DFT results

Formula & Symmetry & System & Theory & Remark & Impurity–vacancy binding energy (positive if attractive) [eV] \\
\hline
HfC & Fm$\bar{3}$m & nickel diffusion by exchange with a vacancy, on the Hf sublattice, in a pair with one Hf vacancy & r2SCAN meta-GGA & not checked against measurements & 2.07 \\
RhSi & Pnma & iridium diffusion by exchange with a vacancy, from Ir_Si plus V_Si, ground-state pair has Ir moved to the Rh sublattice, lattice parameters b < a < c & PBEsol on r2SCAN geometries & not checked against measurements; may not be converged with the cell's size; the host rearranges differently round the pair and the lone vacancy & 0.59 \\
HfN & Fm$\bar{3}$m & niobium diffusion by exchange with a vacancy, on the Hf sublattice, in a pair with one Hf vacancy & optB86b-vdW on r2SCAN geometries & not checked against measurements & 0.04 \\
AlIr & Pm$\bar{3}$m & chromium diffusion by exchange with a vacancy, on the Al sublattice, in a pair with one Al vacancy & RPBE on r2SCAN geometries & not checked against measurements & -0.08 \\
V$_{2}$N & P$\bar{3}$1m & rhodium diffusion by exchange with a vacancy, on the V sublattice, in a pair with one V vacancy & r2SCAN meta-GGA & not checked against measurements & 0.49 \\
AlRh & Pm$\bar{3}$m & tungsten diffusion by exchange with a vacancy, on the Al sublattice, in a pair with one Al vacancy & PBEsol on r2SCAN geometries & not checked against measurements & 0.31 \\
Mo$_{2}$C & Pbcn & potassium diffusion by exchange with a vacancy, substituting for Mo, with an Mo vacancy partner, cell setting a < c < b & r2SCAN meta-GGA & not checked against measurements & 2.53 \\
TiAl3 & I4/mmm & Sc migration by the vacancy mechanism, on Al's site, paired with a vacancy of Al & RPBE on r2SCAN geometries & not checked against measurements; the host rearranges differently round the pair and the lone vacancy; in the lowest pair an atom of Ti has filled the Al vacancy and left its own site empty & 0.73 \\